Simulation summary

crystal & symmetry & system & theory & remark & result \\
\hline
CoSi2 & Fm-3m & Ni on Co's site, rich limits set by the pure elements or spontaneous vacancies, ignoring other compounds & PBEsol on r2SCAN geometries & not checked against measurements & Ni impurity formation energy in the Co-rich limit, referenced to bulk Ni 0.00 eV; Ni impurity formation energy in the Si-rich limit, referenced to bulk Ni -1.73 eV \\
extra Ir atom in fluorosilicate glass (SiOF) with 7% F & - & q = +1, midgap Fermi level, mean over the most stable site in each supercell & PBEsol on r2SCAN geometries & not checked against measurements; the glass is a bond-switching model; this method may prefer other sites & formation energy with μ_Ir = E(bulk Ir) 6.36 eV; E$_{sol}$ vs. isolated Ir atom -2.02 eV \\
AuAl2 & Fm-3m & H trapped at a vacancy of Au, H next to 4 Al, including the vacancy's formation, H taken from H2 gas, removed Au referred to the pure element & RPBE on rescaled r2SCAN geometries & not checked against measurements & dissolution energy neglecting zero-point vibrations 2.95 eV; solution energy including r2SCAN zero-point energy 2.91 eV \\
amorphous SiOCN with 11% H (modelled as Si40O40N18C10H14) & - & one Ar atom, at one cell's lowest site, centred 2.72 Å from the nearest atom of the undisturbed glass, closest contact Ar to H 2.73 Å & r2SCAN+rVV10 & not checked against measurements; the glass is a bond-switching model & dissolution energy (referenced to the free gas, negative if favorable) -0.27 eV; vibrational zero-point contribution to the solution energy E$_{sol}$ 0.01 eV \\
interstitial Ru impurity in hydrogenated silicon carbonitride dielectric (amorphous SiCN:H, [H] = 39 at.%) & - & q = +3, midgap Fermi level, mean over the most stable site in each supercell & DD-PBE0 on r2SCAN geometries & not checked against measurements; the glass is a bond-switching model; charge or spin leaves the guest in some cells; an electronic state is unsure; the glass settled further in some cells & E$_{sol}$ vs. isolated Ru atom 1.94 eV \\
low-density amorphous SiO$_{2}$ with a single Cu interstitial & - & charge state 0, averaged over the lowest-energy site in each cell & r2SCAN & not checked against measurements; the glass is a bond-switching model & formation energy with μ_Cu = E(bulk Cu) 3.54 eV; E$_{sol}$ vs. isolated Cu atom -0.35 eV \\
SiOₓ glass (x = 1.75, simulated as Si$_{40}$O$_{70}$) & - & one H2 molecule, most favorable site in one cell, center to nearest glass atom 3.08 Å before insertion, shortest contact after insertion 2.73 Å for H–O & r2SCAN+rVV10 & not checked against measurements; the glass is a bond-switching model & dissolution energy (referenced to the free gas, negative if favorable) -0.13 eV; vibrational zero-point contribution to the solution energy E$_{sol}$ 0.05 eV \\
copper dialuminide & I4/mcm & one H atom captured by the Al monovacancy, Al vacancy creation plus H insertion beside 2 Al, chemical potentials set by H$_{2}$ gas and pure aluminum & r2SCAN+rVV10 on rescaled r2SCAN geometries & not checked against measurements & dissolution energy neglecting zero-point vibrations 1.54 eV; solution energy including r2SCAN zero-point energy 1.59 eV \\
Ru interstitial in a-MgSiO$_{3}$ & - & q = -1, midgap Fermi level, mean over the most stable site in each supercell & PBEsol on r2SCAN geometries & not checked against measurements; a learned potential made the glass & formation energy with μ_Ru = E(bulk Ru) 4.89 eV; E$_{sol}$ vs. isolated Ru atom -2.88 eV \\
In interstitial in a-Si$_{4}$O$_{5}$N$_{2}$ & - & q = +1, midgap Fermi level, mean over the most stable site in each supercell & r2SCAN & not checked against measurements; a learned potential made the glass & formation energy with μ_In = E(bulk In) 0.61 eV; E$_{sol}$ vs. isolated In atom -1.79 eV \\
Zn interstitial in a-Si$_{4}$O$_{5}$N$_{2}$ & - & charge state 0, averaged over the lowest-energy site in each cell & PBEsol on r2SCAN geometries & not checked against measurements; a learned potential made the glass & formation energy with μ_Zn = E(bulk Zn) 0.79 eV; E$_{sol}$ vs. isolated Zn atom -0.80 eV \\
titanium disilicide & Cmcm & one F atom captured by the Ti monovacancy, F next to 1 Si, host Si displaced off the lattice sites, including the vacancy's formation, F taken from HF with release of H2, removed Ti referred to the pure element & PBEsol on rescaled r2SCAN geometries & not checked against measurements & dissolution energy neglecting zero-point vibrations 4.33 eV; solution energy including r2SCAN zero-point energy 4.28 eV \\
Co interstitial in a-InGaZnO$_{4}$ & - & q = +3, midgap Fermi level, mean over the most stable site in each supercell & r2SCAN & not checked against measurements; a learned potential made the glass & formation energy with μ_Co = E(bulk Co) -1.53 eV; E$_{sol}$ vs. isolated Co atom -6.16 eV \\
nickel monoaluminide & Pm$\bar{3}$m & S$_\text{i}$ center, minimum-energy position, for H$_{2}$S decomposing to dissolved S and free H$_{2}$ & PBEsol on rescaled r2SCAN geometries & not checked against measurements & dissolution energy neglecting zero-point vibrations 3.92 eV; solution energy including r2SCAN zero-point energy 3.86 eV \\
TiO$_{2}$ with an amorphous structure & - & one H2O molecule, most favorable site in one cell, center to nearest glass atom 2.31 Å before insertion, shortest contact after insertion 1.58 Å for H–O & PBE0-D3(BJ) on r2SCAN+rVV10 geometries & not checked against measurements; a learned potential made the glass; for the intact gas, which may also react with the glass & dissolution energy (referenced to the free gas, negative if favorable) -0.74 eV \\
trinickel silicide & Pm$\bar{3}$m & one F atom captured by the Si monovacancy, fluorine absorbed from gaseous F$_{2}$ at a site bordered by 12 Ni, counting the cost of creating the vacancy by moving one Si to its elemental phase & PBEsol on rescaled r2SCAN geometries & not checked against measurements; it has a very soft mode at the vacancy, so its vibrations are rough & solution energy including r2SCAN zero-point energy 3.10 eV \\
Li interstitial in a-Ru$_{50}$Ta$_{50}$ & - & relaxed from the largest voids, site-averaged & r2SCAN & not checked against measurements; a learned potential made the glass & formation energy with μ_Li = E(bulk Li) 0.92 eV \\
Si$_{4}$O$_{5}$N$_{2}$ with an amorphous structure & - & one NH3 molecule, most favorable site in one cell, center to nearest glass atom 2.32 Å before insertion, shortest contact after insertion 2.01 Å for N–Si & PBE0-D3(BJ) on r2SCAN+rVV10 geometries & not checked against measurements; a learned potential made the glass & dissolution energy (referenced to the free gas, negative if favorable) -0.98 eV \\
Al interstitial in a-TaN & - & relaxed from the largest voids, site-averaged & PBEsol on r2SCAN geometries & not checked against measurements; a learned potential made the glass & formation energy with μ_Al = E(bulk Al) 0.26 eV \\
tantalum disilicide & P6$_{2}$22 & Ag$_\text{Ta}$ center, chemical-potential range limited by precipitation of the pure elements or by vacancies forming spontaneously, without other compounds as competing phases & PBEsol on r2SCAN geometries & not checked against measurements & Ag impurity formation energy in the Ta-rich limit, referenced to bulk Ag 3.69 eV; Ag impurity formation energy in the Si-rich limit, referenced to bulk Ag 1.95 eV \\
platinum dialuminide & Fm$\bar{3}$m & F$_\text{i}$ center, energetically preferred site, F with 2 Al and 1 Pt neighbors, referenced to F$_{2}$ gas & r2SCAN & not checked against measurements; a lower, broken-up form of the interstitial isn't counted & dissolution energy neglecting zero-point vibrations -1.81 eV; ZPE-corrected solution energy -1.79 eV \\
amorphous Si$_{36}$F$_{8}$O$_{68}$ representing fluorosilicate glass (SiOF) with 7 at.% F & - & one NO molecule, most favorable site in one cell, center to nearest glass atom 3 Å before insertion, shortest contact after insertion 3.03 Å for N–O & r2SCAN+rVV10 & not checked against measurements; the glass is a bond-switching model; the search can miss sites where the gas takes an electron or reacts & dissolution energy (referenced to the free gas, negative if favorable) -0.34 eV; vibrational zero-point contribution to the solution energy E$_{sol}$ 0.03 eV \\
OSG (SiCOH) with one methyl group per three Si atoms (modeled as Si$_{30}$C$_{10}$O$_{55}$H$_{30}$) & - & one Xe atom, most favorable site in one cell, center to nearest glass atom 3.25 Å before insertion, shortest contact after insertion 3.30 Å for Xe–H & r2SCAN on r2SCAN+rVV10 geometries & not checked against measurements; the glass is a bond-switching model & dissolution energy (referenced to the free gas, negative if favorable) -0.08 eV \\
Nb4N3 & I4/mmm & Co on N's site, the lowest of the inequivalent sites & r2SCAN & not checked against measurements & defect formation energy of dissolved Co, chemical potentials set by bulk Co and N$_{2}$ 5.38 eV \\
AlCTa$_{2}$ & P6$_{3}$/mmc & one H atom captured by the C monovacancy, hydrogen absorbed from gaseous H$_{2}$ at a site bordered by 6 Ta, counting the cost of creating the vacancy by moving one C to its elemental phase & RPBE on rescaled r2SCAN geometries & not checked against measurements & dissolution energy neglecting zero-point vibrations 1.70 eV; solution energy including r2SCAN zero-point energy 1.70 eV \\
interstitial Sb impurity in hydrogenated silicon carbonitride dielectric (amorphous SiCN:H, [H] = 39 at.%) & - & q = +3, midgap Fermi level, mean over the most stable site in each supercell & r2SCAN+rVV10 on r2SCAN geometries & not checked against measurements; the glass is a bond-switching model; the glass settled further in some cells & formation energy with μ_Sb = E(bulk Sb) 7.04 eV; E$_{sol}$ vs. isolated Sb atom 4.25 eV \\
AlN$_{2}$Ti & I4$_{1}$/amd & Co$_\text{Al}$ center, ordered alloy & RPBE on r2SCAN geometries & not checked against measurements & solution energy of Co relative to bulk Co and bulk Al 2.18 eV \\
Ta interstitial in a-W$_{2}$N & - & relaxed from the largest voids, site-averaged & RPBE on r2SCAN geometries & not checked against measurements; a learned potential made the glass; the glass settled further at some sites & formation energy with μ_Ta = E(bulk Ta) -0.32 eV \\
added Mo atom in a-SiOCN (11% H) & - & q = +2, midgap Fermi level, mean over the most stable site in each supercell & r2SCAN & not checked against measurements; the glass is a bond-switching model; the glass settled further in some cells & formation energy with μ_Mo = E(bulk Mo) 5.30 eV; E$_{sol}$ vs. isolated Mo atom -0.31 eV \\
an extra Cu atom in amorphous HfSiO4 & - & charge +2, Fermi level at mid-gap, mean over cells' lowest sites & DD-PBE0 on r2SCAN geometries & not checked against measurements; a learned potential made the glass & E$_{sol}$ vs. isolated Cu atom -2.31 eV \\
titanium mononitride & Fm$\bar{3}$m & Co$_\text{N}$ center & optB86b-vdW on r2SCAN geometries & not checked against measurements & defect formation energy of dissolved Co, chemical potentials set by bulk Co and N$_{2}$ 5.70 eV \\
metallic rhodium & Fm$\bar{3}$m & La$_\text{Rh}$ center & optB86b-vdW on r2SCAN geometries & not checked against measurements & heat of solution of La from bulk lanthanum 0.41 eV \\